Q: What does the Boltzmann equation for a metal (r2SCAN, scaled by Ziman's formula, with PBEsol's spin-orbit correction) give for PtPb₂ (space group Fm-3m)?
A: The phonon-limited resistivity at 77 K by Ziman's formula in r2SCAN, with any correction for spin-orbit coupling is 4.90 μΩ cm.

Q: What does the Boltzmann equation for a metal (r2SCAN, scaled by Ziman's formula, with PBEsol's spin-orbit correction) give for TaVC (space group P3m1)?
A: The phonon-limited resistivity at 77 K by Ziman's formula in r2SCAN, with any correction for spin-orbit coupling is 2.80 μΩ cm.

Q: What does the Boltzmann equation for a metal (r2SCAN, scaled by Ziman's formula, with PBEsol's spin-orbit correction) give for TaVP (space group Pnma)?
A: The phonon-limited resistivity at 77 K by Ziman's formula in r2SCAN, with any correction for spin-orbit coupling is 5.18 μΩ cm.

Q: What does the Boltzmann equation for a metal (r2SCAN, scaled by Ziman's formula, with PBEsol's spin-orbit correction) give for Rh5Pt2 (space group I4/mmm)?
A: The phonon-limited resistivity at 77 K by Ziman's formula in r2SCAN, with any correction for spin-orbit coupling is 1.55 μΩ cm.

Task: estimate the the Boltzmann equation for a metal (r2SCAN, scaled by Ziman's formula, with PBEsol's spin-orbit correction) result for TaPd9Sn2 (space group P4/mmm).
Answer: phonon-limited resistivity at 77 K by Ziman's formula in r2SCAN, with any correction for spin-orbit coupling 7.16 μΩ cm

Task: estimate the the Boltzmann equation for a metal (r2SCAN, scaled by Ziman's formula, with PBEsol's spin-orbit correction) result for HfTi₃N₄ (space group Cmmm).
Answer: phonon-limited resistivity at 77 K by Ziman's formula in r2SCAN, with any correction for spin-orbit coupling 2.25 μΩ cm

Q: What does the Boltzmann equation for a metal (r2SCAN, scaled by Ziman's formula, with PBEsol's spin-orbit correction) give for YPtGa (space group Pnma)?
A: The phonon-limited resistivity at 77 K by Ziman's formula in r2SCAN, with any correction for spin-orbit coupling is 8.33 μΩ cm.

Task: estimate the the Boltzmann equation for a metal (r2SCAN, scaled by Ziman's formula, with PBEsol's spin-orbit correction) result for Pt2In3 (space group P-3m1).
Answer: phonon-limited resistivity at 77 K by Ziman's formula in r2SCAN, with any correction for spin-orbit coupling 2.03 μΩ cm

Task: estimate the the Boltzmann equation for a metal (r2SCAN, scaled by Ziman's formula, with PBEsol's spin-orbit correction) result for Ta₃W₂Mo₄ (space group I4/mmm) (spin-orbit: if heavy).
Answer: phonon-limited resistivity at 77 K by Ziman's formula in r2SCAN, with any correction for spin-orbit coupling 0.65 μΩ cm

Q: What does the Boltzmann equation for a metal (r2SCAN, scaled by Ziman's formula, with PBEsol's spin-orbit correction) give for Pt7Sb (space group Fm-3m)?
A: The phonon-limited resistivity at 77 K by Ziman's formula in r2SCAN, with any correction for spin-orbit coupling is 15.50 μΩ cm.

Task: estimate the the Boltzmann equation for a metal (r2SCAN, scaled by Ziman's formula, with PBEsol's spin-orbit correction) result for Hf₂SbO₂ (space group I4/mmm).
Answer: phonon-limited resistivity at 77 K by Ziman's formula in r2SCAN, with any correction for spin-orbit coupling 4.34 μΩ cm

Q: What does the Boltzmann equation for a metal (r2SCAN, scaled by Ziman's formula, with PBEsol's spin-orbit correction) give for Y₃Hf₂N₄ (space group C2/m)?
A: The phonon-limited resistivity at 77 K by Ziman's formula in r2SCAN, with any correction for spin-orbit coupling is 5.87 μΩ cm.

Q: What does the Boltzmann equation for a metal (r2SCAN, scaled by Ziman's formula, with PBEsol's spin-orbit correction) give for TaV₂C (space group Cmcm)?
A: The phonon-limited resistivity at 77 K by Ziman's formula in r2SCAN, with any correction for spin-orbit coupling is 1.29 μΩ cm.

Task: estimate the the Boltzmann equation for a metal (r2SCAN, scaled by Ziman's formula, with PBEsol's spin-orbit correction) result for Ca₂NiRhSn₂ (space group Pmc2₁).
Answer: phonon-limited resistivity at 77 K by Ziman's formula in r2SCAN, with any correction for spin-orbit coupling 9.23 μΩ cm

Q: What does the Boltzmann equation for a metal (r2SCAN, scaled by Ziman's formula, with PBEsol's spin-orbit correction) give for mitrofanovite Pt₃Te₄?
A: The phonon-limited resistivity at 77 K by Ziman's formula in r2SCAN, with any correction for spin-orbit coupling is 4.60 μΩ cm.

Task: estimate the the Boltzmann equation for a metal (r2SCAN, scaled by Ziman's formula, with PBEsol's spin-orbit correction) result for Y₃Te₂S₂ (space group C2/m).
Answer: phonon-limited resistivity at 77 K by Ziman's formula in r2SCAN, with any correction for spin-orbit coupling 7.12 μΩ cm

Task: estimate the the Boltzmann equation for a metal (r2SCAN, scaled by Ziman's formula, with PBEsol's spin-orbit correction) result for PtSi₂ (space group Pnnm).
Answer: phonon-limited resistivity at 77 K by Ziman's formula in r2SCAN, with any correction for spin-orbit coupling 4.12 μΩ cm

Task: estimate the the Boltzmann equation for a metal (r2SCAN, scaled by Ziman's formula, with PBEsol's spin-orbit correction) result for PaIr3 (space group Pm-3m).
Answer: phonon-limited resistivity at 77 K by Ziman's formula in r2SCAN, with any correction for spin-orbit coupling 1.26 μΩ cm

Task: estimate the the Boltzmann equation for a metal (r2SCAN, scaled by Ziman's formula, with PBEsol's spin-orbit correction) result for TiTe3 (space group P21/m).
Answer: phonon-limited resistivity at 77 K by Ziman's formula in r2SCAN, with any correction for spin-orbit coupling 20.76 μΩ cm

Task: estimate the the Boltzmann equation for a metal (r2SCAN, scaled by Ziman's formula, with PBEsol's spin-orbit correction) result for Hf₄N₃ (space group R-3m) (spin-orbit: if heavy).
Answer: phonon-limited resistivity at 77 K by Ziman's formula in r2SCAN, with any correction for spin-orbit coupling 4.32 μΩ cm

Q: What does the Boltzmann equation for a metal (r2SCAN, scaled by Ziman's formula, with PBEsol's spin-orbit correction) give for Sc₃Ir₂In₃ (space group P-62m)?
A: The phonon-limited resistivity at 77 K by Ziman's formula in r2SCAN, with any correction for spin-orbit coupling is 5.71 μΩ cm.

Q: What does the Boltzmann equation for a metal (r2SCAN, scaled by Ziman's formula, with PBEsol's spin-orbit correction) give for Hf₃Zr₉O₄ (space group R32)?
A: The phonon-limited resistivity at 77 K by Ziman's formula in r2SCAN, with any correction for spin-orbit coupling is 16.30 μΩ cm.

Task: estimate the the Boltzmann equation for a metal (r2SCAN, scaled by Ziman's formula, with PBEsol's spin-orbit correction) result for Zr₅Sn₂C₃ (space group R-3m).
Answer: phonon-limited resistivity at 77 K by Ziman's formula in r2SCAN, with any correction for spin-orbit coupling 2.49 μΩ cm

Q: What does the Boltzmann equation for a metal (r2SCAN, scaled by Ziman's formula, with PBEsol's spin-orbit correction) give for Ca₄CdTl₃ (space group I4/mmm)?
A: The phonon-limited resistivity at 77 K by Ziman's formula in r2SCAN, with any correction for spin-orbit coupling is 8.10 μΩ cm.

Task: estimate the the Boltzmann equation for a metal (r2SCAN, scaled by Ziman's formula, with PBEsol's spin-orbit correction) result for LaTaSi₃ (space group P6₃/mmc).
Answer: phonon-limited resistivity at 77 K by Ziman's formula in r2SCAN, with any correction for spin-orbit coupling 6.33 μΩ cm

Q: What does the Boltzmann equation for a metal (r2SCAN, scaled by Ziman's formula, with PBEsol's spin-orbit correction) give for Hf₃SiN₂ (space group P6₃/mmc) (spin-orbit: if heavy)?
A: The phonon-limited resistivity at 77 K by Ziman's formula in r2SCAN, with any correction for spin-orbit coupling is 5.29 μΩ cm.

Task: estimate the the Boltzmann equation for a metal (r2SCAN, scaled by Ziman's formula, with PBEsol's spin-orbit correction) result for TaTc (space group Pm-3m).
Answer: phonon-limited resistivity at 77 K by Ziman's formula in r2SCAN, with any correction for spin-orbit coupling 0.48 μΩ cm

Task: estimate the the Boltzmann equation for a metal (r2SCAN, scaled by Ziman's formula, with PBEsol's spin-orbit correction) result for TaMoTe₄ (space group Pmn2₁).
Answer: phonon-limited resistivity at 77 K by Ziman's formula in r2SCAN, with any correction for spin-orbit coupling 18.60 μΩ cm

Task: estimate the the Boltzmann equation for a metal (r2SCAN, scaled by Ziman's formula, with PBEsol's spin-orbit correction) result for YPtSn (space group Pnma).
Answer: phonon-limited resistivity at 77 K by Ziman's formula in r2SCAN, with any correction for spin-orbit coupling 7.42 μΩ cm

Q: What does the Boltzmann equation for a metal (r2SCAN, scaled by Ziman's formula, with PBEsol's spin-orbit correction) give for Sc₅TeSe₅ (space group C2/m)?
A: The phonon-limited resistivity at 77 K by Ziman's formula in r2SCAN, with any correction for spin-orbit coupling is 7.32 μΩ cm.

Task: estimate the the Boltzmann equation for a metal (r2SCAN, scaled by Ziman's formula, with PBEsol's spin-orbit correction) result for W₂NiB₂ (space group Immm).
Answer: phonon-limited resistivity at 77 K by Ziman's formula in r2SCAN, with any correction for spin-orbit coupling 4.42 μΩ cm

Q: What does the Boltzmann equation for a metal (r2SCAN, scaled by Ziman's formula, with PBEsol's spin-orbit correction) give for ZrTaN (space group P4/nmm)?
A: The phonon-limited resistivity at 77 K by Ziman's formula in r2SCAN, with any correction for spin-orbit coupling is 2.55 μΩ cm.